1. Mo3S2Se4 (Cm), sheet, 1 layer: r²SCAN+D3(BJ) (remark: doubtful) E_vac − E_VBM 5.51 eV
2. Ba2Pt5Au5 (Pmmm, #47): rev-vdW-DF2 density of electronic states g(E) within roughly 0.4 eV on either side of the Fermi level 0.497 states/eV per atom
3. Cu2AlBSe4 (I-4, #82), Ni substituting for B (Ni_B), 1 in 4: DFT-r2SCAN total magnetization of the cell 3 μ_B, maximum spin magnetic moment on a single atom 1.314 μ_B
4. ZrSn2Se6 (P-31m), sheet, 2 layers: r²SCAN+D3(BJ) electron affinity (EA) 5.74 eV